First-principles data

ZrBa₂Li₂Se₃S₂ (No. 12) | PET-OMat-S (machine-learned potential) | bulk modulus B 38 GPa
KNa2LaI6 (R3), +1.5% biaxial strain in the (0001) plane, other dimensions held | PBEsol | calculated lowest direct bandgap 3.191 eV